DFT results

Crystal & Symmetry & Case & Method & Remark & Result \\
\hline
AlGa & R-3m & neutral Al vacancy, under -1.5% of biaxial strain in the (0001) plane ({111} on the underlying cubic axes), 32-atom cell & HISS & doubtful & density of states within about 0.4 eV of the Fermi level 0.277 states/eV per atom \\
RhCoPd$_2$As$_2$ (rhodium cobalt palladium arsenide) & P$\bar{4}$m2 & substitutional Fe impurity at the Pd site, sublattice concentration 1/8 & DFT (PBEsol) & - & density of states within about 0.4 eV of the Fermi level 0.408 states/eV per atom; spin polarisation near the Fermi level -34.20 %; net spin moment of the cell 2.317 μB; largest spin moment on one atom 2.462 μB \\
YRu2Ga2B & P4/mmm & Pt substituting for Ru, 1 in 8 & hybrid DFT (HSE06) & - & density of states within about 0.4 eV of the Fermi level 0.240 states/eV per atom \\
Ru$_3$PtPd$_2$Si$_3$ (ruthenium platinum palladium silicide) & Pm & substitutional Ag impurity at the Pt site, sublattice concentration 1/4 & BEEF-vdW & - & density of states within about 0.4 eV of the Fermi level 0.708 states/eV per atom \\